Simulation summary

Formula & Functional & Log moment slope with log volume & Hydrostatic bulk modulus [GPa] \\
\hline
tetragonal NbRu & DFT-r2SCAN & 5.27 & 239 \\